Calculated properties

LaYGa2Al2 (P-3m1) / r²SCAN+SOC / density of states within about 0.2 eV of the Fermi energy 0.468 states/eV per atom
LaAlGe2 (lanthanum aluminum germanide), thin (001)-oriented layer, ~7 Å thick, indexed on the ordered crystal's axes, outermost Al replaced by Sn / HSE12s+SOC / work function Φ 4.10 eV
HfMnIr2 intermetallic (Fm-3m), (110)-oriented surface, t_film = 4.4 Å / HSE06 / density of states within about 0.2 eV of the Fermi energy 0.373 states/eV per atom / near-E_F spin polarization 28.83 % / maximum atom-resolved spin moment 4.421 Bohr magnetons
RuBiSb (ruthenium bismuth antimonide) (P2_1/c) / MACE-MPA-0 (machine-learned potential) / G_VRH 53.34 GPa / E_Hill 134.4 GPa / Poisson's ratio from the Hill-averaged bulk and shear moduli 0.260 / longitudinal wave velocity of the polycrystalline aggregate 4.002 km s⁻¹ / transverse acoustic velocity v_T in polycrystalline form 2.279 km s⁻¹ / elastic Debye temperature θ_D 264.2 K